Computed values

Formula & Functional & Remark & Minimum activation energy for surface diffusion by hopping [eV] \\
\hline
a single Co adatom on two layers of pseudomorphic Ir on Ru(0001) & RPBE & not checked against measurements; the added element's arrangement is assumed & 0.241 \\
a single Co adatom on Mo(110) with Bi in a quarter of its top layer & RPBE & not checked against measurements; the adatom is metastable, as it's lower once it enters or rearranges the surface; functionals disagree on its spin; the added element's arrangement is assumed & 1.087 \\